Relaxed structures from a DFT study of Fe on Al's site in InAl3P4 (P-43m)

They can include metastable forms and reference structures, such as a clean host or a free molecule. Learned potentials proposed many of the starting structures, and made any amorphous part.

A periodic cell (Al17FeIn6P24, charge -1, atomic moments summing to 3.5 μB), relaxed in r2SCAN with forces of up to 0.13 eV/Å left:
48
Lattice="-5.5794 -5.5794 5.5794 -5.5794 5.5794 5.5794 -5.5794 0 -11.1589" pbc="T T T"
Al -8.377 0.007 -8.339
P -7.048 1.478 -7.059
P -9.71 -1.467 -7.023
Al -8.369 -2.812 -5.567
In -5.596 0.024 -5.618
Al -8.373 2.766 -5.59
In -11.141 -5.555 -5.545
In -11.178 -0.037 -5.541
P -9.695 -4.1 -4.098
P -12.632 -1.48 -4.094
P -7.023 -1.444 -4.137
P -9.71 1.45 -4.116
Fe -11.162 -2.793 -2.789
Al -5.583 -2.789 -2.801
Al -8.371 -0.01 -2.778
Al -2.791 0.008 -2.788
Al -11.162 2.788 -2.79
P -7.026 -4.128 -1.456
P -9.687 -1.484 -1.486
P -4.124 -1.457 -1.458
P -12.613 1.45 -1.461
P -7.03 1.464 -1.459
P -9.695 4.128 -1.466
Al -8.368 -2.77 -0.014
In -11.14 -0.038 -0.042
In -5.585 0 -0.002
Al -8.373 2.793 -0.004
P -9.698 -4.125 1.442
P -12.61 -1.465 1.441
P -9.71 1.448 1.443
P -7.034 -1.451 1.464
P -1.465 -1.446 1.463
P -4.138 1.45 1.458
P -7.037 4.127 1.458
Al -11.155 -2.79 2.775
Al -5.589 -2.791 2.805
Al -13.944 0.007 2.759
Al -8.371 0.009 2.79
Al -5.581 2.79 2.802
P -7.044 -4.125 4.14
P -9.705 -1.455 4.115
P -7.033 1.448 4.139
P -4.137 4.131 4.135
Al -8.374 -2.771 5.597
In -11.155 0 5.576
Al -8.369 2.793 5.587
P -9.713 1.463 7.04
Al -8.371 -0.009 8.357

A periodic cell (Al17FeIn6P24, charge +1), relaxed in r2SCAN with forces of up to 0.11 eV/Å left:
48
Lattice="-5.5794 -5.5794 5.5794 -5.5794 5.5794 5.5794 -5.5794 0 -11.1589" pbc="T T T"
P -6.96 1.575 -7.127
Al -8.394 -2.739 -5.56
In -11.158 -0.015 -5.552
In -5.56 0.04 -5.602
Al -8.362 2.841 -5.577
In -11.192 -5.538 -5.541
P -7.032 -1.419 -4.139
P -9.707 1.474 -4.139
P -9.807 -3.996 -4.003
P -12.533 -1.55 -4
Fe -11.174 -2.772 -2.773
Al -8.393 0.007 -2.824
Al -2.798 0.011 -2.782
Al -11.17 2.804 -2.781
Al -5.599 2.797 -2.758
Al -13.942 0.003 -2.734
P -9.804 -1.553 -1.559
P -7.023 -4.11 -1.452
P -4.125 -1.454 -1.457
P -9.708 4.131 -1.451
P -15.305 -1.424 -1.42
P -7.071 1.441 -1.45
P -12.632 1.477 -1.42
Al -8.386 -2.815 -0.008
In -11.179 -0.015 -0.012
In -5.591 -0.005 -0.005
Al -8.375 2.793 0.012
P -7.06 -1.456 1.439
P -9.703 1.432 1.443
P -9.722 -4.102 1.471
P -12.634 -1.423 1.481
P -1.468 -1.444 1.468
P -4.156 1.468 1.468
P -7.047 4.129 1.473
Al -5.578 -2.783 2.776
Al -13.973 0.038 2.831
Al -8.376 -0.012 2.8
Al -2.788 0.035 2.767
Al -11.153 2.796 2.772
Al -5.604 2.796 2.825
P -7.035 -4.103 4.128
P -4.124 -1.427 4.121
P -9.694 -1.458 4.156
P -7.053 1.435 4.157
Al -8.369 -2.815 5.606
In -11.161 -0.003 5.596
Al -8.384 2.792 5.591
P -9.687 1.437 7.052

A periodic cell (Al17FeIn6P24, charge +1, atomic moments summing to 2 μB), relaxed in r2SCAN with forces of up to 0.22 eV/Å left:
48
Lattice="-5.5794 -5.5794 5.5794 -5.5794 5.5794 5.5794 -5.5794 0 -11.1589" pbc="T T T"
P -7.054 -1.44 -9.679
P -7.071 1.58 -7.138
P -9.705 -1.457 -7.022
P -9.764 4.174 -6.969
In -5.532 0.084 -5.668
Al -8.327 -2.76 -5.591
Al -8.414 2.822 -5.568
In -11.205 -5.495 -5.495
In -11.164 -0.077 -5.508
P -6.981 -1.403 -4.192
P -9.715 1.443 -4.124
P -9.67 -4 -4.013
P -12.642 -1.567 -3.981
Fe -11.162 -2.813 -2.791
Al -8.332 0.002 -2.842
Al -2.789 0 -2.789
Al -11.162 2.796 -2.79
Al -5.578 2.785 -2.789
Al -13.991 0.004 -2.738
P -9.683 -1.575 -1.597
P -6.976 -4.12 -1.467
P -4.113 -1.468 -1.468
P -12.606 1.443 -1.453
P -7.043 1.448 -1.469
P -9.686 4.135 -1.482
In -11.155 -0.078 -0.073
Al -8.327 -2.823 -0.019
In -5.59 -0.017 -0.022
Al -8.366 2.788 -0.01
P -9.69 -4.104 1.445
P -12.614 -1.456 1.444
P -7.039 -1.46 1.443
P -9.694 1.403 1.404
P -4.189 1.456 1.468
P -7.044 4.115 1.468
Al -11.128 2.79 2.737
Al -5.585 -2.794 2.788
Al -13.9 0.015 2.809
Al -8.372 -0.02 2.789
Al -2.838 0.017 2.771
Al -5.617 2.788 2.843
P -7.051 -4.102 4.138
P -9.7 -1.465 4.135
P -7.049 1.4 4.178
Al -8.414 -2.823 5.603
In -11.149 -0.016 5.594
Al -8.374 2.786 5.591
P -9.702 1.448 7.048

A periodic cell (Al17FeIn6P24, charge +1, atomic moments summing to 3.5 μB), relaxed in r2SCAN with forces of up to 0.19 eV/Å left:
48
Lattice="-5.5794 -5.5794 5.5794 -5.5794 5.5794 5.5794 -5.5794 0 -11.1589" pbc="T T T"
P -7.038 -1.437 -9.69
P -7.043 1.568 -7.058
P -9.675 -1.443 -7.048
Al -8.324 -2.769 -5.618
In -11.152 -0.055 -5.563
In -5.541 0.052 -5.609
Al -8.418 2.817 -5.539
P -7.004 -1.435 -4.164
P -9.704 -4.014 -4.097
P -12.626 -1.557 -4.087
P -9.724 1.428 -4.114
Fe -11.162 -2.793 -2.788
Al -13.961 -0.027 -2.758
Al -8.362 -0.026 -2.82
Al -2.79 -0.009 -2.791
Al -11.161 2.796 -2.79
Al -5.605 2.788 -2.784
P -7.004 -4.109 -1.45
P -9.699 -1.557 -1.488
P -4.114 -1.465 -1.456
P -12.597 1.429 -1.465
P -7.058 1.433 -1.463
P -9.701 4.14 -1.471
Al -8.331 -2.813 0.031
In -11.162 -0.05 -0.017
In -5.587 -0.013 -0.013
Al -8.371 2.789 -0.01
P -9.694 1.426 1.428
P -4.161 1.468 1.448
P -9.702 -4.108 1.472
P -7.024 -1.456 1.463
P -12.643 -1.437 1.468
P -7.042 4.117 1.456
Al -5.56 -2.791 2.783
Al -13.941 0.043 2.819
Al -8.371 -0.014 2.79
Al -2.8 0.043 2.757
Al -11.135 2.788 2.766
Al -5.608 2.784 2.815
P -7.04 -4.108 4.11
P -9.716 -1.46 4.115
P -7.048 1.421 4.158
P -4.161 4.14 4.16
Al -8.41 -2.815 5.55
In -5.615 -5.529 5.602
In -11.152 -0.01 5.586
Al -8.37 2.787 5.593
P -9.685 1.432 7.045

A periodic cell (Al17FeIn6P24, charge +3, atomic moments summing to 2.2 μB), relaxed in r2SCAN:
48
Lattice="-5.5794 -5.5794 5.5794 -5.5794 5.5794 5.5794 -5.5794 0 -11.1589" pbc="T T T"
P -7.036 1.566 -7.138
P -9.705 -1.455 -7.03
Al -8.334 -2.73 -5.603
In -11.141 -0.028 -5.565
In -5.511 0.037 -5.618
Al -8.405 2.849 -5.556
P -7.01 -1.42 -4.161
P -9.716 1.453 -4.134
P -9.714 -4.005 -4.006
P -12.625 -1.558 -4.012
Al -8.331 0.033 -2.856
Fe -11.165 -2.78 -2.785
Al -2.791 -0.013 -2.793
Al -11.162 2.801 -2.791
Al -5.582 2.788 -2.781
Al -13.987 0.029 -2.726
P -9.694 -1.563 -1.569
P -7.004 -4.11 -1.466
P -4.112 -1.469 -1.465
P -7.042 1.449 -1.463
P -9.693 4.121 -1.468
P -15.312 -1.421 -1.419
P -12.608 1.456 -1.446
Al -8.325 -2.845 0.026
In -11.179 -0.028 -0.018
In -5.588 -0.031 -0.025
In -0.07 0.037 0.031
Al -8.359 2.779 0.002
P -7.038 -1.459 1.449
P -9.681 1.412 1.423
P -9.703 -4.11 1.463
P -12.617 -1.452 1.455
P -1.47 -1.453 1.467
P -4.157 1.468 1.465
P -7.043 4.114 1.464
Al -2.827 -0.009 2.739
Al -11.131 2.784 2.749
Al -5.581 -2.793 2.78
Al -13.913 -0.011 2.843
Al -8.369 -0.027 2.79
Al -5.612 2.785 2.828
P -7.042 -4.11 4.118
P -9.701 -1.461 4.127
P -7.057 1.411 4.159
Al -8.414 -2.84 5.555
In -11.149 -0.028 5.599
Al -8.38 2.775 5.58
P -9.701 1.447 7.043

A periodic cell (Al17FeIn6P24, charge -3, atomic moments summing to 2.5 μB), relaxed in r2SCAN:
48
Lattice="-5.5794 -5.5794 5.5794 -5.5794 5.5794 5.5794 -5.5794 0 -11.1589" pbc="T T T"
P -7.043 -1.429 -9.686
Al -8.374 0.026 -8.305
P -7.021 1.492 -7.078
P -9.706 -1.475 -7.003
Al -8.375 -2.856 -5.551
In -5.632 0.024 -5.62
Al -8.372 2.721 -5.612
In -11.104 -5.546 -5.54
In -11.202 -0.037 -5.532
P -9.716 -4.087 -4.075
P -12.612 -1.494 -4.081
P -7.037 -1.464 -4.121
P -9.708 1.437 -4.106
Fe -11.166 -2.787 -2.793
Al -5.591 -2.783 -2.788
Al -2.794 0.005 -2.791
Al -11.165 2.776 -2.793
Al -8.377 -0.026 -2.749
P -9.71 -1.499 -1.504
P -4.121 -1.456 -1.45
P -12.611 1.436 -1.467
P -7.024 1.481 -1.461
P -9.7 4.144 -1.478
P -7.037 -4.127 -1.449
Al -8.385 -2.74 -0.028
In -11.115 -0.049 -0.047
In -5.594 -0.008 0.004
Al -8.383 2.812 -0.014
P -9.693 -4.129 1.432
P -12.62 -1.477 1.421
P -7.039 -1.46 1.479
P -4.125 1.449 1.45
P -9.711 1.469 1.452
P -7.037 4.128 1.455
Al -13.945 0.018 2.73
Al -11.155 -2.778 2.754
Al -5.588 -2.787 2.828
Al -8.373 0.015 2.787
Al -5.569 2.787 2.791
P -7.051 -4.132 4.149
P -9.702 -1.461 4.104
P -7.031 1.465 4.124
P -4.125 4.117 4.117
Al -8.354 -2.749 5.61
In -11.148 -0.006 5.572
Al -8.353 2.8 5.597
P -9.718 1.48 7.043
Al -8.358 -0.017 8.33

A periodic cell (Al17FeIn6P24, charge -2, atomic moments summing to 2.6 μB), relaxed in r2SCAN with forces of up to 0.20 eV/Å left:
48
Lattice="-5.5794 -5.5794 5.5794 -5.5794 5.5794 5.5794 -5.5794 0 -11.1589" pbc="T T T"
P -7.035 -1.441 -9.699
Al -8.354 0.019 -8.319
P -7.013 1.504 -7.085
P -9.704 -1.462 -7.019
Al -8.385 -2.835 -5.552
In -5.64 0.027 -5.622
Al -8.356 2.744 -5.606
In -11.098 -5.552 -5.54
In -11.201 -0.049 -5.532
P -9.728 -4.075 -4.073
P -12.593 -1.51 -4.069
P -7.037 -1.456 -4.122
P -9.71 1.446 -4.121
Fe -11.162 -2.794 -2.791
Al -5.595 -2.788 -2.793
Al -8.398 -0.027 -2.761
Al -2.791 0.018 -2.788
Al -11.161 2.782 -2.79
P -7.039 -4.129 -1.453
P -9.725 -1.513 -1.511
P -4.128 -1.453 -1.457
P -12.611 1.445 -1.458
P -7.037 1.464 -1.458
P -9.705 4.134 -1.46
In -11.116 -0.05 -0.051
Al -8.395 -2.756 -0.026
In -5.587 0.007 0.005
Al -8.38 2.8 -0.005
P -9.707 -4.13 1.441
P -12.615 -1.46 1.438
P -7.037 -1.456 1.465
P -9.715 1.46 1.453
P -4.125 1.45 1.455
P -7.035 4.131 1.457
Al -13.967 0.018 2.741
Al -11.162 -2.786 2.77
Al -5.58 -2.787 2.811
Al -8.37 0.016 2.789
Al -5.571 2.79 2.793
P -7.035 -4.129 4.142
P -9.701 -1.456 4.114
P -7.029 1.46 4.13
P -4.125 4.119 4.12
Al -8.346 -2.756 5.609
In -11.154 0.006 5.571
Al -8.362 2.802 5.588
P -9.706 1.463 7.037
Al -8.344 -0.027 8.34

A periodic cell (Al17FeIn6P24, atomic moments summing to 4.2 μB), relaxed in r2SCAN:
48
Lattice="-5.5794 -5.5794 5.5794 -5.5794 5.5794 5.5794 -5.5794 0 -11.1589" pbc="T T T"
In -5.589 0.009 -11.144
P -7.032 1.476 -7.052
Al -8.367 -2.788 -5.578
In -11.161 -0.016 -5.566
In -5.57 0.009 -5.598
Al -8.374 2.791 -5.579
P -9.712 -4.102 -4.104
P -12.617 -1.475 -4.101
P -7.027 -1.445 -4.135
P -9.706 1.453 -4.124
Fe -11.162 -2.792 -2.789
Al -8.367 0 -2.796
Al -2.791 0.003 -2.79
Al -11.162 2.79 -2.79
Al -5.579 2.789 -2.79
P -7.024 -4.126 -1.457
P -9.703 -1.478 -1.48
P -4.121 -1.458 -1.46
P -12.617 1.454 -1.454
P -7.037 1.455 -1.457
P -9.696 4.121 -1.463
Al -8.364 -2.792 -0.005
In -11.156 -0.015 -0.016
In -5.583 -0.005 -0.006
Al -8.368 2.789 0
P -9.702 1.447 1.447
P -9.703 -4.12 1.451
P -12.614 -1.455 1.453
P -7.037 -1.453 1.454
P -1.464 -1.455 1.462
P -4.139 1.452 1.457
P -7.038 4.125 1.459
Al -5.584 -2.791 2.791
Al -13.945 0.005 2.788
Al -8.37 -0.001 2.79
Al -2.796 0.005 2.792
Al -11.156 2.79 2.779
Al -5.587 2.789 2.8
P -7.04 -4.121 4.13
P -9.702 -1.456 4.124
P -4.126 -1.459 4.126
P -7.04 1.446 4.135
P -4.135 4.13 4.134
Al -8.377 -2.793 5.587
In -11.157 -0.005 5.581
Al -8.373 2.788 5.582
P -9.707 1.454 7.038
Al -8.375 -0.001 8.375

A periodic cell (Al17FeIn6P24, charge +2, atomic moments summing to 1.2 μB), relaxed in r2SCAN with forces of up to 0.22 eV/Å left:
48
Lattice="-5.5794 -5.5794 5.5794 -5.5794 5.5794 5.5794 -5.5794 0 -11.1589" pbc="T T T"
P -6.997 1.595 -7.142
Al -8.373 -2.725 -5.583
In -11.143 -0.018 -5.552
In -5.533 0.045 -5.601
Al -8.384 2.852 -5.556
P -7.029 -1.41 -4.15
P -9.713 1.468 -4.127
P -9.77 -3.977 -3.988
P -12.574 -1.565 -3.984
Fe -11.171 -2.774 -2.773
Al -8.364 0.027 -2.829
Al -2.798 0.002 -2.781
Al -11.17 2.807 -2.78
Al -5.595 2.796 -2.756
Al -13.97 0.023 -2.731
P -9.761 -1.566 -1.575
P -7.016 -4.106 -1.453
P -4.124 -1.457 -1.458
P -9.707 4.127 -1.451
P -15.309 -1.414 -1.41
P -12.628 1.47 -1.43
P -7.062 1.45 -1.445
Al -8.358 -2.823 0.012
In -11.194 -0.018 -0.009
In -5.59 -0.009 -0.01
In -0.062 0.043 0.035
Al -8.372 2.791 0.017
P -7.051 -1.449 1.446
P -9.701 1.423 1.438
P -9.716 -4.097 1.474
P -12.633 -1.429 1.483
P -1.47 -1.448 1.469
P -4.163 1.472 1.473
P -7.048 4.126 1.475
Al -5.582 -2.785 2.772
Al -8.378 -0.017 2.799
Al -2.804 0.022 2.75
Al -11.15 2.797 2.765
Al -5.609 2.797 2.834
Al -13.955 0.023 2.85
P -7.04 -4.098 4.126
P -9.701 -1.454 4.15
P -4.127 -1.433 4.118
P -7.055 1.42 4.163
Al -8.395 -2.825 5.59
In -11.163 -0.01 5.601
Al -8.384 2.788 5.583
P -9.695 1.447 7.043

A periodic cell (Al17FeIn6P24, charge +2, atomic moments summing to 2.8 μB), relaxed in r2SCAN with forces of up to 0.24 eV/Å left:
48
Lattice="-5.5794 -5.5794 5.5794 -5.5794 5.5794 5.5794 -5.5794 0 -11.1589" pbc="T T T"
P -7.062 -1.44 -9.668
P -7.062 1.589 -7.12
P -9.711 -1.445 -7.018
P -9.766 4.178 -6.97
Al -8.328 -2.732 -5.592
In -5.513 0.072 -5.635
In -11.157 -0.044 -5.525
Al -8.427 2.849 -5.547
P -6.992 -1.4 -4.172
P -9.721 1.454 -4.117
P -9.701 -3.989 -4.01
P -12.647 -1.548 -3.988
Fe -11.171 -2.786 -2.78
Al -8.33 0.027 -2.843
Al -2.796 0.005 -2.78
Al -11.169 2.805 -2.781
Al -5.588 2.795 -2.772
Al -14.007 0.028 -2.719
P -9.692 -1.554 -1.569
P -6.988 -4.108 -1.463
P -4.119 -1.455 -1.458
P -7.049 1.454 -1.456
P -9.695 4.135 -1.472
P -12.615 1.456 -1.44
Al -8.319 -2.828 0.009
In -11.178 -0.046 -0.038
In -5.594 -0.009 -0.011
Al -8.365 2.796 0.002
In -0.082 0.07 0.069
P -9.691 1.417 1.419
P -9.699 -4.088 1.462
P -12.625 -1.442 1.461
P -7.044 -1.447 1.453
P -4.193 1.47 1.483
P -7.052 4.127 1.476
Al -5.589 -2.783 2.789
Al -13.91 0.015 2.839
Al -8.38 -0.018 2.798
Al -2.846 0.016 2.761
Al -11.129 2.799 2.752
Al -5.633 2.798 2.849
P -7.057 -4.084 4.14
P -9.71 -1.453 4.144
P -7.068 1.414 4.183
Al -8.438 -2.827 5.594
In -11.159 -0.009 5.602
Al -8.39 2.795 5.598
P -9.71 1.454 7.055

A periodic cell (Al35FeIn12P48, charge -1, atomic moments summing to 3.5 μB), relaxed in r2SCAN:
96
Lattice="5.5794 11.1589 5.5794 5.5794 5.5794 -11.1589 -5.5794 11.1589 -5.5794" pbc="T T T"
In 0.025 16.778 -16.7
Al 2.789 11.152 -13.942
Al 0 13.959 -13.947
Al 2.791 22.3 -13.928
P 4.12 12.609 -12.608
P 1.453 15.293 -12.614
In 0.001 11.169 -11.161
Al 2.782 13.95 -11.165
In -0.03 16.778 -11.198
Al 2.789 19.548 -11.17
In 5.577 22.328 -11.157
Al 2.792 8.39 -11.143
In 5.554 11.127 -11.124
P 4.109 9.677 -9.68
P 1.456 12.623 -9.701
P -1.452 15.291 -9.712
P 4.129 15.279 -9.709
P 1.458 18.194 -9.714
P 7.041 18.188 -9.693
P 4.134 20.862 -9.7
P 7.039 23.775 -9.694
Al 0.004 8.365 -8.37
Fe 5.582 8.363 -8.369
Al 2.792 11.14 -8.391
Al -2.785 11.155 -8.366
Al 5.581 13.937 -8.371
Al -0.001 13.953 -8.383
Al 2.784 16.733 -8.383
Al 8.378 16.731 -8.358
Al 5.581 19.53 -8.368
Al 2.789 22.314 -8.374
Al 2.787 5.577 -8.343
P 4.093 7.058 -7.066
P 7.056 9.677 -7.058
P 1.45 9.701 -7.033
P -1.45 12.621 -7.05
P 4.12 12.606 -7.044
P 1.455 15.281 -7.039
P 7.033 15.278 -7.032
P 4.117 18.191 -7.046
P 9.697 18.196 -7.025
P 1.452 20.86 -7.035
P 7.026 20.86 -7.036
P 4.116 23.778 -7.042
Al 2.788 2.791 -5.575
In 0 5.583 -5.576
Al 2.789 8.343 -5.59
Al -2.789 8.37 -5.576
In 5.606 11.126 -5.62
In -0.002 11.159 -5.586
Al -2.789 13.923 -5.567
Al 2.792 13.938 -5.588
Al 8.377 13.951 -5.572
In 0.001 16.741 -5.58
In 5.58 16.743 -5.578
Al 2.793 19.526 -5.583
P 1.455 7.029 -4.109
P -1.44 9.69 -4.124
P 4.129 9.697 -4.141
P -4.095 12.634 -4.096
P 1.462 12.61 -4.122
P 7.032 12.608 -4.13
P -1.445 15.282 -4.128
P 4.122 15.275 -4.13
P 9.705 15.293 -4.123
P 1.462 18.198 -4.12
P 7.035 18.189 -4.121
P 4.126 20.861 -4.129
Al 0 2.786 -2.775
Al 2.783 5.564 -2.784
Al -0.001 8.353 -2.783
Al 5.581 8.366 -2.802
Al 2.792 11.139 -2.799
Al -2.788 11.158 -2.813
Al 0.001 13.944 -2.791
Al 5.577 13.937 -2.794
Al 2.79 16.73 -2.79
Al 0.011 19.535 -2.78
P 4.122 7.035 -1.464
P 1.456 9.694 -1.453
P -1.456 12.614 -1.461
P 4.111 12.611 -1.465
P 1.454 15.281 -1.45
P 7.017 15.267 -1.451
P -1.452 18.207 -1.462
P 4.116 18.194 -1.461
P 1.453 4.118 -1.44
P 1.456 20.872 -1.445
Al 2.788 8.357 0.004
In 0.001 11.164 -0.005
In 5.577 11.165 -0.002
Al 2.789 13.944 0.005
P 1.461 7.024 1.46
P 4.13 9.699 1.454
P 7.036 12.613 1.462
P 4.126 15.278 1.457

A periodic cell (Al35FeIn12P48, charge +1, atomic moments summing to 3.6 μB), relaxed in r2SCAN:
96
Lattice="5.5794 11.1589 5.5794 5.5794 5.5794 -11.1589 -5.5794 11.1589 -5.5794" pbc="T T T"
P 1.461 18.224 -15.233
Al 0 13.952 -13.952
Al 2.802 16.733 -13.928
P 4.122 12.614 -12.609
P 1.456 15.278 -12.612
In -0.006 11.176 -11.162
Al 2.793 13.953 -11.152
In -0.001 16.757 -11.175
Al 2.805 19.518 -11.159
In 5.564 5.615 -11.132
Al 2.78 8.378 -11.149
In 5.579 11.172 -11.137
P 4.135 9.681 -9.668
P 1.45 12.623 -9.696
P -1.461 15.293 -9.713
P 4.129 15.285 -9.702
P 1.458 18.195 -9.706
P 4.13 20.864 -9.706
P 7.037 23.775 -9.698
Fe 5.576 8.377 -8.367
Al -2.798 11.177 -8.362
Al 2.781 11.17 -8.365
Al -0.003 13.971 -8.366
Al 5.585 13.958 -8.367
Al 2.793 16.74 -8.37
Al 0.009 19.529 -8.37
Al 5.583 19.529 -8.368
Al 2.788 22.311 -8.375
P 4.125 7.045 -7.082
P 7.051 9.662 -7.082
P 1.449 9.708 -7.042
P -1.468 12.634 -7.024
P 4.125 12.621 -7.044
P 1.456 15.29 -7.03
P 7.037 15.29 -7.032
P 4.118 18.203 -7.038
P 9.702 18.213 -7.03
P 1.453 20.867 -7.033
P 7.032 20.871 -7.029
P 4.116 23.78 -7.047
Al -2.794 8.375 -5.569
Al 2.789 8.381 -5.591
In 5.574 11.148 -5.611
In -0.004 11.175 -5.579
Al 8.365 13.949 -5.587
Al -2.789 13.991 -5.567
Al 2.79 13.956 -5.577
In 5.575 16.748 -5.585
In 0.01 16.764 -5.577
Al 2.791 19.54 -5.578
P 1.461 7.036 -4.139
P -1.449 9.704 -4.123
P 4.137 9.696 -4.138
P 1.465 12.614 -4.126
P 7.037 12.599 -4.144
P -1.436 15.296 -4.119
P 4.125 15.287 -4.128
P 9.701 15.281 -4.128
P 1.463 18.213 -4.113
P 7.028 18.199 -4.122
P 4.117 20.881 -4.12
Al 0 2.801 -2.788
Al -2.788 5.577 -2.789
Al 2.792 5.59 -2.791
Al 0.009 8.368 -2.787
Al 2.796 11.153 -2.796
Al 0.011 13.949 -2.787
Al 5.57 13.939 -2.804
Al 2.789 16.742 -2.788
Al 8.353 16.73 -2.804
Al -2.777 16.752 -2.796
Al -0.001 19.547 -2.782
Al 5.567 19.536 -2.794
P 4.123 7.045 -1.458
P 1.462 9.702 -1.458
P -1.441 12.61 -1.455
P 4.119 12.615 -1.463
P 1.461 15.284 -1.455
P 7.028 15.275 -1.468
P -1.453 18.205 -1.459
P 4.116 18.207 -1.459
P 1.448 4.139 -1.449
P 1.455 20.885 -1.433
Al 2.797 8.377 0.002
In 0.015 11.16 0.007
In 5.582 11.171 -0.001
Al 2.792 13.947 0.001
Al 8.366 13.952 -0.008
In 0.001 16.747 -0.004
In 5.574 16.743 -0.012
P 1.464 7.046 1.463
P 4.13 9.712 1.456
P 1.465 12.617 1.466
P 7.035 12.629 1.459
P 4.127 15.287 1.451
Al 2.795 11.16 2.796

A periodic cell (Al35FeIn12P48, charge -2, atomic moments summing to 2.7 μB), relaxed in r2SCAN:
96
Lattice="5.5794 11.1589 5.5794 5.5794 5.5794 -11.1589 -5.5794 11.1589 -5.5794" pbc="T T T"
P 1.448 18.233 -15.23
Al 2.793 11.153 -13.943
Al 0.001 13.965 -13.948
Al 2.769 22.279 -13.912
P 1.452 15.295 -12.613
P 4.111 18.192 -12.623
In 0.01 11.163 -11.162
Al 2.778 13.949 -11.172
In -0.057 16.777 -11.206
Al 2.764 19.56 -11.187
In 5.569 22.326 -11.158
Al 2.814 8.4 -11.129
In 5.528 11.111 -11.119
Al -2.788 13.945 -11.15
P 4.137 9.652 -9.661
P 1.461 12.616 -9.701
P -1.454 15.276 -9.698
P 4.128 15.273 -9.709
P 1.455 18.186 -9.718
P 7.037 18.181 -9.693
P 4.127 20.858 -9.701
P 7.036 23.77 -9.696
Al 0.014 8.358 -8.371
Fe 5.579 8.365 -8.371
Al -2.781 11.145 -8.366
Al 2.81 11.119 -8.406
Al -0.003 13.937 -8.38
Al 5.581 13.926 -8.371
Al 2.778 16.729 -8.387
Al 8.382 16.729 -8.354
Al 5.579 19.531 -8.37
Al 2.788 22.315 -8.373
Al 2.813 5.591 -8.32
P 4.132 7.079 -7.084
P 7.021 9.652 -7.08
P 1.459 9.691 -7.035
P -1.451 12.611 -7.046
P 4.121 12.597 -7.042
P 1.454 15.272 -7.039
P 7.032 15.273 -7.031
P 4.12 18.181 -7.048
P 9.701 18.184 -7.02
P 1.45 20.856 -7.035
P 7.032 20.854 -7.039
P 4.121 23.774 -7.039
In 0.009 5.582 -5.571
Al 2.81 8.319 -5.604
In 0.001 11.145 -5.591
In 5.63 11.113 -5.624
Al -2.81 13.897 -5.55
Al 2.795 13.927 -5.591
Al 8.381 13.953 -5.563
In -0.009 16.725 -5.579
In 5.59 16.743 -5.569
Al 2.794 19.518 -5.586
In -5.522 11.198 -5.532
P 1.461 7.027 -4.103
P -1.445 9.689 -4.127
P 4.128 9.695 -4.143
P 1.46 12.606 -4.121
P 7.033 12.616 -4.12
P -1.455 15.273 -4.125
P 4.122 15.27 -4.129
P 9.708 15.297 -4.123
P 1.46 18.189 -4.127
P 7.048 18.185 -4.116
P 4.13 20.852 -4.132
Al 0 2.779 -2.765
Al 2.778 5.551 -2.778
Al -0.005 8.351 -2.789
Al 5.579 8.359 -2.81
Al 2.794 11.132 -2.802
Al -2.811 11.17 -2.834
Al -0.008 13.937 -2.791
Al 5.582 13.939 -2.787
Al 2.79 16.726 -2.791
Al 0.007 19.523 -2.783
P -1.459 7.035 -1.458
P 4.121 7.03 -1.464
P 1.452 9.692 -1.453
P 4.109 12.61 -1.464
P 1.451 15.277 -1.451
P -1.461 18.203 -1.465
P 4.12 18.189 -1.461
P 1.459 20.854 -1.461
P 1.453 4.112 -1.435
P 7.023 15.267 -1.446
Al 2.779 8.347 0.005
In -0.011 11.165 -0.012
In 5.576 11.161 -0.001
Al 2.786 13.941 0.008
Al 2.791 19.524 0.001
P 1.456 7.015 1.457
P 4.126 9.691 1.451
P 7.036 12.607 1.463
P 4.129 15.273 1.457
